Simulation summary

formula & symmetry & case & theory & remark & result \\
\hline
atomic F adsorbed on Si-terminated PtSi(011) (axes b < a < c) & - & - & rev-vdW-DF2 & this method missed its lab check on binding energies & harmonic free energy of adsorption at 10 Pa and 200 °C -4.66 eV; harmonic free energy of adsorption at 10 Pa and 300 °C -4.45 eV; harmonic free energy of adsorption at 10 Pa and 400 °C -4.24 eV \\
anatase-phase TiO2 in which 1 Be and 2 Ta replace Ti atoms in a cell of 16 formula units & - & lowest-energy configuration found, zero stress, space group P1, axes of the ideal anatase cell with a ≤ b & LDA & the same calculation in PBEsol on the r2SCAN+rVV10 structure missed its lab check & ion-clamped dielectric constant in the a direction 6.42; bb component of the electronic dielectric tensor 6.48; clamped-ion dielectric constant in the c direction 5.91 \\
decomposition of Ir(CH2CHCH2)3* to Ir(CH2CHCH2)2(CH2CHCH)* + H* over Al/Ir-terminated IrAl(110) in the presence of coadsorbed CH2CHCH2 (2.8 nm⁻²) & - & A = 1.79 nm² & harmonic transition-state theory on r2SCAN+rVV10//rev-vdW-DF2 & the same calculation in rev-vdW-DF2 missed its lab check on clean surfaces' barriers; may be too fast, as any rise to the separated fragments isn't counted & log10(k_f/s⁻¹) at 200 °C 10.4; log10(k_f/s⁻¹) at 300 °C 10.7; log10(k_f/s⁻¹) at 400 °C 10.9; log10 of the probability of reaction per impinging gas molecule at 300 °C, provided the layer does not block it -0.8 \\
TaC & Fm-3m & Si migration by the vacancy mechanism, on C's site, paired with a vacancy of C & RPBE on r2SCAN geometries & not checked against measurements; activation energies built on it missed their lab check & migration barrier in all three dimensions 3.11 eV; peak energy of the highest impurity–vacancy exchange step, measured from the most strongly bound impurity–vacancy pair 3.11 eV \\
production of OH⁻ plus ZrF by dissociative attachment of a free electron to vapor-phase ZrF(OH) & - & - & PBE0-D3(BJ)//ωB97X-D3(BJ) & not checked against measurements; a ground state's spin is unsure & 0 K thermochemical threshold energy 4.03 eV \\
a-InGaZnO4 at a low density of 5.53 g/cm³ & - & Ga atom (bonded to 4 O; 3.76 Å from the defect) at interstitial H (charge +1; as a hydroxyl; nearest metals Zn at 2.3 Å, Zn at 2.4 Å, In at 2.5 Å, Ga at 2.7 Å and Ga at 3.4 Å) & HSE06 on r2SCAN geometries & such values missed their lab check; a learned potential made the glass & ⁷¹Ga quadrupole coupling C_Q (eQV_zz/h) 16.5 MHz \\
BCl3 on clean Ir(111) & - & molecular adsorption, coverage 0.98 nm⁻² & r2SCAN+rVV10 & at best metastable, as a reacted form is lower in r2SCAN+rVV10 & slab deformation energy 0.19 eV; adsorbate contribution to the deformation energy 2.44 eV; adsorbate-surface interaction energy E_int at the adsorbed geometry -4.00 eV; nonlocal correlation contribution to the adsorption energy (dispersion) -0.56 eV; adsorption ΔZPE -0.01 eV; maximum harmonic frequency of the adsorbate 784 cm-1 \\
gas-phase reaction Al(CH3CH2CH2CH2)(CH3)2 → AlH(CH3)2 + CH3CH2CHCH2 & - & - & CCSD(T)//PBE0-D3(BJ) & the same calculation in ωB97M-V missed its lab check & ΔH_rxn at 298 K 112.1 kJ mol⁻¹ \\